Simulation summary

Within r²SCAN, Ba2BiNbO6 (C2/m) is found to have an electron effective mass for density of states calculations of 0.66 m_e, a N$_{c}$ at 300 K of 1.4e+19 cm^-3, an energy separation to the next conduction band of 0.21 eV, an effective mass (holes) of 0.43 m_e, a DOS effective mass m*$_{DOS}$ (holes) of 0.84 m_e and a N$_{v}$ at 300 K of 1.9e+19 cm^-3.

Within r2SCAN+rVV10 shifted to the HSE06 gap, RbIO2Cl2 (Cmcm) is found to have a n (E ∥ a, λ = 589 nm) of 2.16, a b-axis refractive index at 589 nm of 1.65 and a refractive index n$_{c}$ at 589 nm of 1.79.

orthorhombic cesium sodium aluminum antimonide (CsNa$_{2}$AlSb$_{2}$) (Ibam) was studied in r2SCAN+rVV10, where its convex hull distance ΔE$_{hull}$ equals 65 meV per atom, its cohesive energy per atom equals 2.57 eV per atom, its crystallographic density D$_{x}$ equals 3.69 g/cm3 and its energy of formation including the spin-orbit interaction equals -0.503 eV per atom.

Sm2Tl (Pmmn) was studied in r²SCAN, where its volume-normalized absorption cross section of a small nanosphere in water (400–700 nm) equals 16 μm²/μm³ and its volume-normalized absorption cross section of a small nanosphere in water (700–1350 nm) equals 5.2 μm²/μm³.

orthorhombic cesium zirconium arsenide (Cs$_{2}$ZrAs$_{2}$) (Ibam) was studied in r2SCAN + spin-orbit coupling, where its spin-splitting energy ΔE (VB) equals 0.00 meV, its k-linear spin-splitting coefficient of the valence band equals 0.00 eV Å, its spin-orbit-induced spin splitting in the conduction band equals 0.00 meV and its conduction-band spin-splitting coefficient α equals 0.00 eV Å.

Within r²SCAN, monoclinic calcium phosphide (CaP$_{3}$) (C2/m) is found to have a bandgap (r2SCAN, SOC not included) of 0.57 eV.

Within r²SCAN, tetragonal intermetallic Ti$_{5}$MnCo$_{4}$ (P4/mmm) is found to have a local magnetic moment on Mn of 0.05 μ_B.

monoclinic indium tin selenide (In$_{2}$SnSe$_{3}$) (P2$_{1}$/m) was studied in r2SCAN+rVV10, where its electron mass 8° off the [10−1] direction equals 0.34 m_e, its electron effective mass along the b axis equals 0.44 m_e and its electron mass 28° off the [101] direction equals 0.75 m_e.

monoclinic ordered WSe$_{0.5}$S$_{1.5}$ (Pm) was studied in r2SCAN+rVV10 shifted to the HSE06 gap, where its refractive index n (λ → ∞) equals 3.33, its electronic dielectric constant equals 11.1, its real refractive index (589 nm) equals 3.94, its optical anisotropy Δn in the long-wavelength limit equals 0.686, its birefringence Δn at 589 nm equals 1.286 and its optical absorption edge at 1 μm⁻¹ (direct transitions only) equals 2.22 eV.

Sc6AlTe2 (P-62m) was studied in r²SCAN, where its occupation n_3d per Sc atom equals 2.0, its scandium 3d band centre (filled states only, Fermi level at zero) equals -1.26 eV, its occupation n_3p per Al atom equals 2.8, its aluminum 3p band centre (filled states only, Fermi level at zero) equals -1.78 eV, its occupation n_5s per Te atom equals 1.7 and its tellurium 5s band centre (filled states only, Fermi level at zero) equals -12.83 eV.

Within r²SCAN, monoclinic scandium titanium tantalum nitride (Sc$_{3}$Ti$_{2}$TaN$_{6}$) (C2/m) is found to have a heat of formation of -1.97 eV per atom.

tetragonal SmAg2Ge2 (I4/mmm) was studied in r²SCAN, where its plasma energy ħω_p equals 4.35 eV, its root-mean-square Fermi velocity equals 8.59 ×10⁵ m/s, its figure of merit ρ$_{0λ}$ equals 22.9 ×10⁻¹⁶ Ω m², its plasma frequency along the direction where it is lowest equals 3.88 eV, its ω$_{p}$,max equals 4.56 eV and its best-axis ρλ equals 22.2 ×10⁻¹⁶ Ω m².